Relaxed structures from a DFT study of interstitial Pt in In3AlAs4 (P-43m)

They can include metastable forms and reference structures, such as a clean host or a free molecule. Learned potentials proposed many of the starting structures, and made any amorphous part.

A periodic cell (Al6As24In18Pt, charge +1, atomic moments summing to 0.6 μB), relaxed in r2SCAN+rVV10 with forces of up to 0.24 eV/Å left:
49
Lattice="-5.9727 -5.9727 5.9727 -5.9727 5.9727 5.9727 -5.9727 0 -11.9455" pbc="T T T"
In -8.75 0.039 -8.994
As -10.309 -1.681 -7.556
As -7.336 1.46 -7.351
In -8.981 2.945 -5.951
Al -5.926 0.013 -5.934
In -8.86 -3.014 -5.81
Al -12.012 0.136 -5.848
As -10.505 -4.552 -4.495
As -13.327 -1.451 -4.541
As -7.35 -1.387 -4.473
As -4.511 1.424 -4.503
As -13.247 4.517 -4.549
As -10.498 1.447 -4.439
In -14.881 -0.003 -2.993
In -2.961 -0.021 -2.97
In -5.982 2.962 -2.99
In -11.894 -2.967 -2.947
In -8.947 -0.009 -2.92
In -11.907 2.993 -2.875
As -16.427 -1.401 -1.407
As -10.501 -1.427 -1.383
As -4.548 -1.415 -1.425
As -13.376 1.423 -1.397
As -7.394 1.434 -1.406
As -10.477 4.562 -1.372
In -8.948 -2.999 0.022
Al -17.863 0.034 -0.018
Al -11.961 -0.021 0.02
Al -5.989 -0.008 0.01
In -8.954 2.959 0.029
As -13.385 -1.461 1.436
As -7.392 -1.446 1.448
As -10.536 1.419 1.428
As -4.536 1.407 1.436
As -7.393 4.547 1.41
In -5.983 -3.087 2.922
In -14.906 -0.025 3.004
In -9.001 -0.033 2.964
In -11.926 2.963 3.014
In -5.971 3.093 3.034
Pt -5.373 0.412 3.811
As -10.53 -1.46 4.529
As -13.379 1.428 4.548
As -7.543 1.508 4.508
As -7.41 -4.554 4.569
Al -11.944 -0.019 5.928
In -8.95 -2.953 5.969
In -9.012 3.095 6.091
As -10.487 1.354 7.361

A periodic cell (Al6As24In18Pt), relaxed in r2SCAN+rVV10 with forces of up to 0.21 eV/Å left:
49
Lattice="-5.9727 -5.9727 5.9727 -5.9727 5.9727 5.9727 -5.9727 0 -11.9455" pbc="T T T"
In -8.916 -0.041 -8.928
As -10.481 -1.467 -7.373
As -7.371 1.419 -7.388
In -8.947 -3.069 -5.971
Al -5.957 -0.04 -5.962
In -9.005 2.944 -5.989
Al -11.924 5.911 -5.958
As -7.378 -1.5 -4.569
As -10.493 -4.616 -4.532
As -4.509 1.312 -4.505
As -10.514 1.369 -4.544
As -13.368 4.494 -4.543
In -11.928 -3.023 -3.029
In -14.91 -0.053 -2.973
In -8.842 0.016 -3.049
In -11.943 2.927 -3
In -2.904 -0.03 -2.92
In -6.01 2.982 -2.862
As -10.46 -1.426 -1.567
As -4.515 -1.459 -1.42
As -13.351 1.372 -1.431
As -7.395 1.384 -1.371
As -10.54 4.477 -1.414
In -8.846 -3.008 -0.006
Al -11.927 -0.038 0.01
Al -5.922 -0.04 0.031
In -8.976 2.952 0.024
Pt -11.408 -2.403 0.586
As -13.548 -1.397 1.442
As -10.503 1.391 1.446
As -7.401 4.508 1.429
As -7.349 -1.454 1.457
As -4.51 1.385 1.457
In -5.927 -3.007 3.011
In -8.963 -0.062 2.982
In -5.983 2.934 2.973
In -11.904 2.971 2.98
In -14.964 0.02 3.128
As -7.398 1.376 4.535
As -4.565 4.499 4.513
As -7.352 -4.553 4.582
As -10.495 -1.45 4.595
As -13.298 1.404 4.562
In -8.955 -3.031 5.991
Al -5.97 -0.051 5.971
Al -11.909 -0.031 6.025
In -8.943 2.933 5.972
As -7.404 -1.469 7.393
As -10.486 1.402 7.438

A periodic cell (Al6As24In18Pt), relaxed in r2SCAN+rVV10 with forces of up to 0.19 eV/Å left:
49
Lattice="-5.9727 -5.9727 5.9727 -5.9727 5.9727 5.9727 -5.9727 0 -11.9455" pbc="T T T"
As -7.413 1.429 -7.413
In -8.917 -2.986 -5.993
Al -5.982 0.021 -5.992
In -8.942 3 -5.982
Pt -12.408 -3.601 -5.486
As -7.38 -1.415 -4.561
As -10.489 1.442 -4.57
As -4.548 1.455 -4.591
As -10.315 -4.615 -4.513
In -3.096 -0.084 -3.067
In -8.95 -0.001 -3.021
In -11.932 2.987 -3.033
In -11.902 -2.99 -2.922
In -14.964 0.024 -2.943
As -13.339 1.444 -1.461
As -7.396 1.438 -1.472
As -10.489 -1.399 -1.43
As -4.563 -1.449 -1.417
As -10.534 4.517 -1.413
In -8.936 -2.966 -0.012
Al -11.935 0.025 -0.01
Al -5.98 0.027 -0.022
In -8.943 2.967 -0.017
As -13.355 -1.416 1.417
As -7.395 -1.397 1.404
As -10.502 1.437 1.424
As -4.546 1.438 1.402
As -7.394 4.548 1.401
In -5.966 -2.972 2.931
In -2.978 0.004 2.948
In -11.929 -2.98 2.963
In -8.942 0.01 2.976
In -11.941 2.99 2.961
In -5.958 2.999 2.959
In -14.855 -0.082 3.105
As -7.443 -4.593 4.347
As -10.524 -1.399 4.513
As -4.527 -1.429 4.52
As -7.378 1.446 4.506
As -4.549 4.54 4.543
As -13.337 1.455 4.561
In -9.011 -2.968 5.932
Al -5.955 0.023 5.944
Al -11.92 0.023 5.98
In -8.925 2.979 5.95
As -7.411 -1.315 7.404
As -10.479 1.445 7.382
As -7.394 4.54 7.381
Al -11.94 0.004 11.937

A periodic cell (Al6As24In18Pt, charge +4), relaxed in r2SCAN+rVV10:
49
Lattice="-5.9727 -5.9727 5.9727 -5.9727 5.9727 5.9727 -5.9727 0 -11.9455" pbc="T T T"
As -7.416 -1.371 -10.402
In -9.036 0.027 -8.826
As -7.394 1.411 -7.364
As -10.519 -1.531 -7.32
Al -5.995 -0.04 -5.969
In -8.906 -3.036 -5.916
Al -11.93 -0.071 -5.939
In -8.901 2.973 -5.928
As -10.45 1.364 -4.579
As -10.507 -4.566 -4.501
As -13.341 -1.446 -4.489
As -7.383 -1.434 -4.499
As -4.592 1.421 -4.544
In -2.886 0.005 -3.241
In -11.946 -3.034 -2.953
In -5.987 2.97 -2.951
In -14.853 -0.021 -2.938
In -8.957 -0.044 -2.938
In -11.772 2.826 -2.916
As -16.398 -1.472 -1.43
As -10.527 -1.463 -1.415
As -13.349 1.426 -1.396
As -7.412 1.419 -1.422
As -10.512 4.581 -1.449
As -4.595 -1.36 -1.29
Pt -2.444 -0.584 -0.556
In -8.982 -3.012 -0.003
Al -17.743 -0.074 -0.016
Al -11.925 -0.025 0.019
In -8.974 2.988 -0.035
Al -6.065 0.091 0.126
As -7.435 -1.476 1.442
As -10.457 1.407 1.417
As -7.309 4.491 1.351
As -13.339 -1.438 1.454
As -4.568 1.442 1.521
In -5.871 -2.946 2.888
In -11.92 2.91 2.922
In -14.865 -0.011 3.005
In -8.956 -0.034 2.991
In -5.964 3.02 3.048
As -10.495 -1.45 4.526
As -7.312 1.337 4.509
As -13.346 1.454 4.572
As -7.404 -4.456 4.689
Al -11.905 -0.017 5.909
In -8.839 2.701 6.022
In -9.036 -2.924 6.1
As -10.512 1.337 7.443

A periodic cell (Al6As24In18Pt), relaxed in r2SCAN+rVV10 with forces of up to 0.17 eV/Å left:
49
Lattice="-5.9727 -5.9727 5.9727 -5.9727 5.9727 5.9727 -5.9727 0 -11.9455" pbc="T T T"
In -8.974 -0.006 -8.893
As -10.525 -1.481 -7.38
As -7.389 1.421 -7.371
As -10.489 4.525 -7.339
Al -5.969 -0.027 -5.963
In -8.946 -2.996 -5.944
Al -11.932 -0.055 -5.944
In -8.912 2.986 -5.936
As -10.45 1.366 -4.555
As -4.55 1.444 -4.555
As -10.496 -4.547 -4.513
As -7.373 -1.459 -4.522
As -13.363 -1.44 -4.492
As -13.295 4.526 -4.355
In -2.991 0.007 -3.07
In -11.933 -3.011 -2.963
In -8.919 -0.038 -2.958
In -5.955 2.969 -2.955
In -14.904 -0.039 -2.913
In -11.874 2.829 -2.944
As -4.611 -1.481 -1.41
As -10.504 -1.448 -1.416
As -13.363 1.387 -1.359
As -7.389 1.42 -1.417
As -10.526 4.509 -1.427
Pt -2.327 -0.606 -0.561
In -8.935 -2.995 -0.001
Al -17.891 -0.005 0.034
Al -11.918 -0.042 0.041
Al -5.949 0.007 0.011
In -8.939 2.985 -0.004
As -7.404 -1.414 1.417
As -10.449 1.384 1.426
As -7.377 4.52 1.422
As -13.355 -1.439 1.484
As -4.531 1.432 1.471
In -5.915 -2.966 2.886
In -14.94 -0.015 3.013
In -8.931 -0.031 3.024
In -11.911 2.908 2.95
In -5.968 3.007 3.04
As -7.337 -4.419 4.546
As -13.365 1.411 4.548
As -10.501 -1.443 4.561
As -7.354 1.376 4.56
In -8.951 -2.979 6.014
Al -11.945 -0.026 5.961
In -8.914 2.853 6.043
As -10.493 1.345 7.435

A periodic cell (Al6As24In18Pt, charge +2), relaxed in r2SCAN+rVV10 with forces of up to 0.25 eV/Å left:
49
Lattice="-5.9727 -5.9727 5.9727 -5.9727 5.9727 5.9727 -5.9727 0 -11.9455" pbc="T T T"
As -7.418 1.382 -7.425
In -8.819 -2.755 -6.079
In -8.998 2.928 -6.029
Al -11.953 0.001 -5.937
Al -5.972 0.07 -5.938
As -10.682 -4.572 -4.621
As -13.33 -1.488 -4.539
As -7.313 -1.386 -4.497
As -10.495 1.405 -4.525
As -4.555 1.497 -4.535
In -8.913 0.018 -2.987
In -3.035 -0.014 -3.011
In -11.842 3.041 -3.024
In -11.945 -2.955 -2.877
As -13.345 1.378 -1.459
As -10.431 -1.423 -1.43
As -4.547 -1.44 -1.432
As -7.4 1.44 -1.405
As -10.528 4.543 -1.351
In -8.921 -2.973 0.04
Al -11.821 0.004 0.029
Al -5.959 -0.017 0.001
In -8.923 2.978 0.048
Pt -14.524 0.655 0.724
As -13.303 -1.51 1.313
As -4.547 1.42 1.413
As -7.353 -1.445 1.457
As -10.454 1.416 1.47
As -7.396 4.554 1.451
In -3.01 -0.014 2.945
In -5.968 -3.041 2.997
In -8.887 -0.014 3.004
In -11.911 2.946 2.991
In -5.984 2.953 2.967
In -11.851 -2.975 3.144
In -14.712 -0.164 3.255
As -7.444 -4.569 4.51
As -4.588 -1.413 4.53
As -4.553 4.502 4.505
As -10.449 -1.373 4.607
As -7.376 1.425 4.568
As -13.274 1.451 4.65
In -8.969 2.962 5.946
Al -6.068 5.876 5.872
In -8.941 -3.018 5.985
Al -11.889 0 6.064
As -10.457 1.427 7.447
As -7.422 4.499 7.418
In -8.942 -0.068 8.937

A periodic cell (Al12As48In36Pt, charge +2), relaxed in r2SCAN+rVV10 with forces of up to 0.10 eV/Å left:
97
Lattice="5.9727 11.9455 5.9727 5.9727 5.9727 -11.9455 -5.9727 11.9455 -5.9727" pbc="T T T"
As 1.4 19.376 -16.455
In -0.038 14.974 -14.898
In 2.949 17.96 -14.879
As 4.51 13.367 -13.393
As 4.526 25.341 -13.356
As 1.411 16.492 -13.346
As 4.527 19.362 -13.343
Al 5.94 23.869 -11.957
Al 5.863 6.05 -11.859
Al 5.952 11.953 -11.936
In 2.984 14.933 -11.947
Al -0.018 17.925 -11.936
Al 5.937 17.902 -11.938
In 2.951 20.906 -11.929
As 1.445 13.312 -10.55
As 4.525 10.522 -10.521
As 7.371 13.379 -10.504
As -1.473 16.486 -10.525
As 4.521 16.477 -10.504
As 1.402 19.338 -10.502
As 7.385 19.322 -10.53
As 4.519 22.458 -10.517
As 7.317 25.3 -10.474
In -2.819 12.066 -9.225
In 0.04 14.926 -9.085
In 2.942 17.887 -8.958
In 5.936 20.866 -8.99
In 2.977 23.899 -8.965
In 2.949 6.007 -8.936
In -0.014 8.976 -8.915
In 5.951 8.991 -8.937
In 3.004 11.944 -8.939
In 8.931 11.966 -8.937
In 5.952 14.933 -8.943
In 8.927 17.921 -8.939
As 7.393 22.423 -7.457
As 4.538 7.405 -7.395
As 1.45 10.509 -7.388
As 7.383 10.53 -7.381
As 4.536 13.376 -7.382
As 1.374 16.431 -7.399
As 7.376 16.494 -7.39
As 4.519 19.313 -7.417
As 10.464 19.373 -7.389
As 1.422 22.468 -7.407
As 4.531 25.315 -7.4
As -1.391 13.411 -7.275
Pt -2.689 11.277 -6.7
Al 6.005 23.869 -6.054
In 3.012 8.963 -5.958
Al 5.962 11.948 -5.956
In 2.97 14.916 -5.964
In 8.932 14.953 -5.964
Al -0.034 17.893 -5.982
Al 5.952 17.916 -5.962
In 2.973 20.892 -6.021
Al 0.098 11.947 -5.947
In -3.019 14.986 -5.914
In 8.912 20.918 -5.946
As 1.444 7.374 -4.576
As 4.529 16.477 -4.551
As 1.457 19.301 -4.587
As 4.618 22.412 -4.638
As 4.542 10.523 -4.524
As -1.445 10.578 -4.509
As 1.444 13.384 -4.485
As 7.395 13.375 -4.544
As -1.439 16.514 -4.5
As 10.465 16.5 -4.506
As 7.359 19.358 -4.525
In -0.055 20.806 -3.109
In 2.986 5.979 -2.961
In 0.054 8.88 -2.981
In 5.961 8.958 -2.978
In 3.001 11.944 -2.956
In -0.02 14.933 -2.962
In 5.954 14.918 -3
In 2.971 17.874 -2.986
In -0.023 3.005 -2.933
As 1.417 4.564 -1.412
As 4.531 7.413 -1.413
As 1.395 10.521 -1.442
As 4.549 13.376 -1.409
As 1.416 16.483 -1.41
As 7.387 16.469 -1.448
As 4.577 19.27 -1.446
As 1.175 22.449 -1.386
In 2.945 8.953 0.002
Al 5.965 11.925 -0.009
In 2.972 14.915 0.007
In 8.936 14.93 -0.026
Al 5.985 17.859 0.007
In 3.052 20.679 0.092
As 4.508 10.533 1.424
As 7.344 13.403 1.431
As 4.54 16.466 1.428
In 2.98 17.89 2.967

A periodic cell (Al12As48In36Pt), relaxed in r2SCAN+rVV10 with forces of up to 0.11 eV/Å left:
97
Lattice="5.9727 11.9455 5.9727 5.9727 5.9727 -11.9455 -5.9727 11.9455 -5.9727" pbc="T T T"
As 1.341 19.371 -16.476
In 2.971 17.874 -14.825
As 4.521 13.351 -13.351
As 1.379 16.447 -13.366
As 4.549 19.343 -13.342
Al -0.014 17.938 -11.966
Al 5.956 11.936 -11.932
Al -0.009 11.954 -11.944
In 2.972 14.922 -11.938
Al 5.976 17.928 -11.917
In 2.991 20.904 -11.927
As 4.533 10.518 -10.51
As 1.399 13.393 -10.501
As -1.453 16.526 -10.55
As 4.538 16.483 -10.523
As 1.421 19.34 -10.524
As 7.403 19.358 -10.507
As 4.541 22.465 -10.508
As 7.378 25.287 -10.536
In 2.959 11.947 -8.965
In 5.965 14.926 -8.965
In 0.053 15.076 -8.988
In 3.002 17.936 -8.968
In 8.953 17.917 -8.964
In 5.982 20.921 -8.951
In 2.973 23.891 -8.96
In 5.946 26.855 -8.997
In 5.972 9.016 -8.911
As -1.356 13.383 -7.568
As 4.533 7.417 -7.409
As 1.414 10.496 -7.427
As 7.428 10.545 -7.378
As 4.541 13.361 -7.416
As 1.467 16.535 -7.365
As 7.393 16.484 -7.411
As 10.506 19.338 -7.408
As 4.555 19.353 -7.409
As 1.417 22.457 -7.409
As 7.406 22.477 -7.39
As 4.534 25.317 -7.406
In 2.963 8.962 -5.981
Al 0.027 11.929 -5.986
Al 5.965 11.948 -5.967
In 3.012 14.923 -5.971
In 8.943 14.925 -5.976
In -3.007 15.058 -6.032
Al 5.976 17.916 -5.982
Al 11.938 17.919 -5.973
Al 0.004 17.955 -5.966
In 2.985 20.9 -5.99
In 8.961 20.902 -5.976
Pt -2.283 12.581 -5.37
As 4.537 10.508 -4.557
As 1.457 13.359 -4.565
As -1.425 16.531 -4.556
As 4.552 16.494 -4.552
As 10.499 16.487 -4.56
As 7.399 19.344 -4.556
As 4.54 22.451 -4.57
As 1.396 7.425 -4.542
As -1.377 10.364 -4.537
As 7.388 13.376 -4.54
As 1.431 19.367 -4.54
In -0.047 14.877 -3.051
In 2.971 5.997 -3.009
In 5.966 8.958 -2.998
In 3.007 11.959 -2.996
In 5.973 14.945 -2.983
In 2.962 17.893 -3
In 8.96 17.924 -2.996
In 0.015 20.923 -2.968
In 5.951 20.888 -3.003
In 2.98 23.893 -3.031
In 0.054 8.938 -2.862
As 1.375 4.569 -1.485
As 1.382 16.456 -1.473
As 4.528 19.317 -1.454
As 4.536 7.405 -1.439
As 1.465 10.556 -1.392
As 4.544 13.385 -1.429
As 7.403 16.504 -1.428
As -1.426 19.359 -1.426
As 1.451 22.478 -1.421
In 3.001 8.959 0.016
Al 5.96 11.94 -0.014
In 2.959 14.939 -0.026
In 8.95 14.929 -0.01
Al -0.015 17.891 -0.022
Al 5.96 17.921 -0.005
In 2.975 20.861 -0.01
As 1.422 7.399 1.421
As 4.552 10.519 1.437
As 7.382 13.371 1.401
As 4.526 16.488 1.406
In 2.995 5.999 2.985
In 5.939 14.909 2.956
In 2.979 17.915 2.971

A periodic cell (Al12As48In36Pt, charge +1, atomic moments summing to 0.6 μB), relaxed in r2SCAN+rVV10:
97
Lattice="5.9727 11.9455 5.9727 5.9727 5.9727 -11.9455 -5.9727 11.9455 -5.9727" pbc="T T T"
As 1.256 19.34 -16.507
In 3.073 17.812 -14.725
As 4.528 13.363 -13.37
As 1.373 16.439 -13.356
As 4.592 19.36 -13.306
Al 5.965 11.949 -11.931
In 2.982 14.913 -11.927
Al -0.006 17.928 -11.937
Al 5.999 17.917 -11.897
In 2.997 20.901 -11.904
As 4.541 10.51 -10.523
As 1.415 13.367 -10.497
As -1.448 16.497 -10.523
As 4.545 16.476 -10.518
As 1.428 19.334 -10.509
As 4.554 22.464 -10.5
In 2.981 11.933 -8.955
In 5.968 14.92 -8.956
In 0.067 15.027 -8.973
In 3.008 17.921 -8.963
In 0.002 20.904 -8.961
In 2.983 23.888 -8.957
In 5.951 26.844 -9.002
In 5.962 9.038 -8.881
In 5.985 20.909 -8.946
As -1.378 13.315 -7.5
As 4.545 7.393 -7.407
As 1.429 10.494 -7.415
As 7.446 10.541 -7.368
As 4.55 13.352 -7.408
As 1.467 16.51 -7.366
As 7.397 16.477 -7.409
As 4.558 19.342 -7.405
As 1.43 22.455 -7.406
As 7.412 22.47 -7.39
As 4.544 25.314 -7.404
In -2.886 15.134 -6.086
In 2.988 8.959 -5.982
Al 0.035 11.934 -5.974
Al 5.973 11.943 -5.959
In 3.018 14.913 -5.968
In 8.937 14.909 -5.981
Al 5.978 17.906 -5.98
Al 11.882 17.86 -6.026
Al 0.034 17.961 -5.973
In 2.999 20.901 -5.991
In 8.955 20.89 -5.974
Al 5.971 23.89 -5.974
Pt -2.54 12.63 -5.283
As 1.41 7.419 -4.553
As -1.39 10.414 -4.593
As 4.548 10.504 -4.551
As 1.448 13.36 -4.555
As 10.487 16.465 -4.554
As 7.397 19.338 -4.552
As 4.555 22.447 -4.566
As 7.394 13.368 -4.534
As 4.557 16.483 -4.548
As -1.376 16.553 -4.531
As 1.455 19.362 -4.545
In 2.977 5.994 -3.003
In 3.014 11.953 -2.995
In -0.01 14.893 -3.02
In 5.98 14.938 -2.98
In 2.98 17.891 -3
In 8.955 17.919 -2.997
In -0.001 20.894 -2.998
In 5.966 20.891 -2.995
In 2.965 23.857 -3.04
In 0.066 8.945 -2.894
As 1.374 4.558 -1.474
As 1.41 16.465 -1.452
As 4.545 19.316 -1.453
As 4.546 7.396 -1.438
As 1.463 10.551 -1.402
As 4.551 13.379 -1.429
As 7.409 16.498 -1.425
As -1.422 19.349 -1.425
As 1.428 22.445 -1.446
In 3.002 8.949 0.003
Al 5.966 11.931 -0.015
In 2.979 14.931 -0.016
In 8.958 14.924 -0.014
Al -0.006 17.891 -0.016
Al 5.967 17.912 -0.004
In 2.965 20.849 -0.039
As 1.428 7.402 1.423
As 4.548 10.511 1.425
As 1.444 13.385 1.445
As 7.395 13.363 1.4
As 4.54 16.484 1.417
As 1.42 19.315 1.412
In 2.994 6 2.987
In 2.978 11.928 2.975
In 5.951 14.895 2.953
In 2.984 17.906 2.974
As 4.523 13.365 4.524

A periodic cell (Al12As48In36Pt), relaxed in r2SCAN+rVV10 with forces of up to 0.15 eV/Å left:
97
Lattice="5.9727 11.9455 5.9727 5.9727 5.9727 -11.9455 -5.9727 11.9455 -5.9727" pbc="T T T"
As 1.4 19.342 -16.492
In -0.008 14.94 -14.911
As 1.429 16.502 -13.371
As 4.513 19.315 -13.349
As 4.591 25.365 -13.314
In 2.997 8.965 -11.943
Al 5.981 11.937 -11.934
In 2.981 14.934 -11.946
Al 0.002 17.911 -11.932
In 2.977 20.901 -11.926
Al 5.985 23.895 -11.894
As 4.54 10.529 -10.509
As 1.421 13.367 -10.54
As 7.415 13.36 -10.5
As -1.453 16.497 -10.528
As 4.561 16.487 -10.532
As 1.432 19.335 -10.496
As 7.393 19.351 -10.521
As 4.532 22.466 -10.501
As 7.401 25.34 -10.491
In 5.966 8.962 -8.957
In 2.963 11.946 -8.961
In -0.007 14.929 -8.995
In 5.977 14.928 -8.963
In 8.957 17.931 -8.954
In 3.113 17.996 -8.977
In 5.987 20.917 -8.954
In 2.992 6.002 -8.935
In -2.971 11.974 -8.935
In 2.98 23.905 -8.949
In 8.924 12.028 -8.801
As 1.448 16.547 -7.553
As 4.557 7.419 -7.372
As 1.414 10.508 -7.414
As 7.372 10.509 -7.364
As 4.56 13.348 -7.42
As -1.413 13.401 -7.378
As 7.402 16.492 -7.406
As 10.521 19.347 -7.395
As 1.421 22.473 -7.406
As 7.418 22.473 -7.407
As 4.544 25.319 -7.389
As 4.587 19.386 -7.349
In 2.976 8.972 -5.965
Al 0.006 11.932 -5.963
In -3.03 14.933 -5.973
In 3.077 14.93 -5.997
Al -0.008 17.944 -5.974
Al 6.005 17.916 -5.953
Al 11.933 17.906 -5.963
In 2.981 20.935 -5.956
Al 5.975 23.877 -5.977
Al 5.954 11.937 -5.941
In 8.952 14.95 -5.946
Pt 0.533 15.603 -5.378
As 1.416 7.408 -4.552
As 1.412 19.387 -4.555
As -1.442 10.51 -4.549
As 4.531 10.52 -4.524
As 1.445 13.295 -4.523
As 7.388 13.38 -4.542
As 4.563 16.512 -4.536
As 10.504 16.504 -4.519
As -1.616 16.585 -4.528
As 7.414 19.362 -4.54
As 4.542 22.482 -4.532
In -2.97 6.001 -2.969
In 2.977 5.982 -2.988
In 0.003 8.969 -2.987
In 5.969 8.953 -2.98
In -3 11.943 -3.006
In 5.982 14.95 -2.978
In 2.942 17.913 -3.015
In 0.011 20.934 -2.982
In 5.957 20.892 -2.985
In 3.039 11.957 -2.917
In -0.053 14.942 -2.867
As 1.408 4.552 -1.449
As -1.405 7.418 -1.407
As 4.536 7.407 -1.435
As 1.442 10.512 -1.426
As 4.573 13.408 -1.388
As 1.424 16.515 -1.39
As 7.406 16.508 -1.425
As 4.524 19.327 -1.44
As 1.434 22.48 -1.42
In 2.99 8.943 0.011
Al 0.021 11.932 -0.006
Al 5.98 11.939 0.018
In 2.983 14.949 0.022
In 8.947 14.932 -0.001
Al 5.963 17.92 -0.001
In 2.984 20.895 -0.005
As 4.531 10.526 1.434
As 7.401 13.373 1.434
As 4.54 16.508 1.441
In 5.964 14.931 2.98

A periodic cell (Al6As24In18Pt, charge +2), relaxed in HSE06:
49
Lattice="-5.9727 -5.9727 5.9727 -5.9727 5.9727 5.9727 -5.9727 0 -11.9455" pbc="T T T"
As -7.36 -1.281 -10.51
In -9.011 0.003 -8.89
As -10.495 -1.533 -7.366
As -7.396 1.412 -7.392
Al -5.967 -0.014 -5.986
In -8.869 -3.001 -5.947
Al -11.892 -0.087 -5.943
In -8.892 2.977 -5.943
As -10.454 1.386 -4.577
As -4.567 1.45 -4.555
As -10.386 -4.493 -4.458
As -13.339 -1.461 -4.502
As -7.361 -1.414 -4.515
In -2.835 0.103 -3.225
In -11.923 -3.017 -2.955
In -8.953 -0.026 -2.96
In -11.877 2.892 -3.015
In -14.858 -0.05 -2.924
In -5.968 2.972 -2.943
As -10.533 4.56 -1.479
As -16.42 -1.437 -1.374
As -10.503 -1.445 -1.422
As -4.837 -1.411 -1.353
As -13.324 1.422 -1.417
As -7.435 1.441 -1.413
Pt -2.743 -0.747 -0.702
In -8.957 -2.989 -0.016
Al -11.902 -0.022 0.02
In -8.998 3.014 -0.031
Al -17.701 0.044 0.085
Al -6.099 0.106 0.155
As -10.437 1.393 1.428
As -7.331 4.495 1.374
As -7.428 -1.493 1.486
As -13.326 -1.444 1.459
As -4.57 1.465 1.526
In -11.975 2.861 2.898
In -5.938 -3.037 2.968
In -14.86 -0.02 3.013
In -8.947 -0.043 3.032
In -5.972 3.043 3.079
As -7.3 1.327 4.537
As -10.475 -1.479 4.558
As -13.34 1.417 4.59
As -7.364 -4.592 4.727
Al -11.886 -0.04 5.943
In -8.97 -2.987 6.067
In -8.761 2.708 6.132
As -10.499 1.339 7.461

A periodic cell (Al6As24In18Pt, charge +1, net moment 1 μB), relaxed in HSE06 with forces of up to 0.13 eV/Å left:
49
Lattice="-5.9727 -5.9727 5.9727 -5.9727 5.9727 5.9727 -5.9727 0 -11.9455" pbc="T T T"
As -7.399 1.4 -7.425
In -8.85 -2.805 -6.07
In -8.975 2.934 -6.006
Al -11.947 -0.001 -5.942
Al -5.958 0.057 -5.945
As -10.658 -4.557 -4.571
As -13.343 -1.473 -4.538
As -7.337 -1.389 -4.516
As -10.504 1.418 -4.522
As -4.54 1.476 -4.52
In -8.923 0.017 -2.986
In -3.019 -0.024 -3.001
In -11.884 3.056 -3.025
In -11.933 -2.935 -2.893
As -13.305 1.38 -1.497
As -4.547 -1.454 -1.435
As -10.43 -1.425 -1.416
As -7.388 1.429 -1.411
As -10.522 4.521 -1.358
In -8.918 -2.984 0.044
Al -11.867 -0.002 0.011
Al -5.953 -0.019 0.005
In -8.924 2.957 0.045
Pt -14.454 0.661 0.727
As -13.291 -1.537 1.356
As -4.541 1.425 1.425
As -7.363 -1.439 1.459
As -10.472 1.408 1.462
As -7.397 4.537 1.451
In -5.966 -3.024 2.998
In -8.908 -0.012 3.007
In -2.99 -0.005 2.956
In -11.933 2.947 2.978
In -5.97 2.968 2.987
In -11.867 -2.973 3.111
In -14.788 -0.128 3.215
As -7.43 -4.568 4.509
As -4.567 -1.412 4.525
As -4.534 4.516 4.527
As -10.454 -1.398 4.603
As -13.299 1.44 4.631
As -7.382 1.424 4.56
Al -6.031 5.917 5.911
In -8.93 -3.024 5.985
Al -11.902 -0.009 6.044
In -8.971 2.956 5.955
As -10.478 1.424 7.439
As -7.43 4.515 7.391
In -8.942 -0.046 8.941

A periodic cell (Al6As24In18Pt), relaxed in HSE06:
49
Lattice="-5.9727 -5.9727 5.9727 -5.9727 5.9727 5.9727 -5.9727 0 -11.9455" pbc="T T T"
As -7.398 1.426 -7.434
In -8.979 -2.863 -6.023
Al -5.982 0.043 -5.955
In -8.968 2.94 -5.984
As -10.589 -4.548 -4.523
As -7.404 -1.389 -4.54
As -10.537 1.436 -4.527
As -4.551 1.46 -4.519
In -11.926 -2.939 -2.952
In -8.958 0.027 -2.984
In -3.018 -0.021 -2.996
In -11.912 3.116 -3.045
As -13.288 1.44 -1.577
As -4.578 -1.456 -1.458
As -16.461 -1.425 -1.433
As -10.471 -1.425 -1.418
As -7.399 1.424 -1.41
As -10.52 4.53 -1.363
In -8.948 -2.988 0.026
Al -11.898 0.001 -0.004
Al -5.969 -0.019 0.002
In -8.933 2.966 0.034
Pt -14.223 0.655 0.633
As -13.323 -1.57 1.433
As -7.396 -1.432 1.445
As -1.465 -1.408 1.373
As -10.479 1.413 1.447
As -4.554 1.435 1.421
As -7.4 4.547 1.44
In -11.987 2.943 2.939
In -5.982 -3.003 2.98
In -8.922 0.009 3.003
In -2.985 0.013 2.956
In -5.958 3.003 2.993
In -11.881 -2.98 3.103
In -14.924 -0.045 3.111
As -7.422 -4.557 4.507
As -4.576 -1.394 4.501
As -7.389 1.449 4.55
As -10.468 -1.395 4.591
As -13.358 1.434 4.588
Al -5.979 -5.96 5.944
In -8.988 2.982 5.947
In -8.939 -3.017 5.975
Al -11.934 0.011 6.008
Al -5.988 0.008 5.986
As -7.393 -1.456 7.391
As -10.505 1.435 7.414
In -8.939 -0.007 8.932
